First-principles data

SiI2N(C(CH3)(NCH(CH3)2))(CH(CH3)2) surface species on (100)-oriented, Co/Si-terminated CoSi / r2SCAN+rVV10//rev-vdW-DF2 (remark: the same calculation in rev-vdW-DF2 missed its lab check; some starts fell apart, so it may be short-lived; the slab's lower magnetic state isn't used) / formation energy referenced to gas-phase CH4, NH3, SiH4, HI and H2 2.75 eV